Within r2SCAN ΔSCF on r2SCAN+rVV10 geometries, a C atom (in C4H11N2, which has no bond to the surface; bonded to 3 H and C) of reacted N,N'-dimethylacetamidine (turned into C4H11N2 (with H from the slab, with no bond to the surface)) on hydroxylated α-cristobalite SiO2(101) (single silanols, 4.9 OH/nm²) (coverage 0.61 per nm²) (remark: its lab check passed, but had no case like this; other products may be lower) is found to have a core-level C 1s binding energy (from the vacuum level of the adsorbate-free surface, calibrated to one measured line) of 291.64 eV.